Computed values

| Formula | Space group | Method | Remark | Formation energy referenced to the R3m phases of Mg$_{4}$SnS$_{3}$Te$_{2}$ and Mg$_{4}$SnSe$_{3}$Te$_{2}$ [meV/atom] |
|---|---|---|---|---|
| Mg$_{4}$SnSe$_{2}$STe$_{2}$ | Pm | SCAN | doubtful: it includes the strain energy of another functional's geometry | 3.894 |